Calculated properties

Crystal & Symmetry & Functional & Remark & Enthalpy of formation [eV atom⁻¹] & experimental value \\
\hline
LiFe6Si2Ge2 & R3m, rhombohedral & DFT-LDA & doubtful: it includes the strain energy of another functional's geometry & -0.32 & - \\
Hf2Sn2Se3S5 & Cm, monoclinic & vdW-DF-cx & doubtful: it includes the strain energy of another functional's geometry & -1.09 & - \\
ordered In0.75Ga0.25Sb & Cm, monoclinic & PET-MAD-S 1.6 (machine-learned potential) & - & -0.23 & - \\
ZrBr4 & P2/c & PET-MAD-S 1.6+D3(BJ) (machine-learned potential) & - & -1.82 & ZrBr4 (cubic, Pa-3): formation enthalpy -759.8 kJ/mol (298 K) \\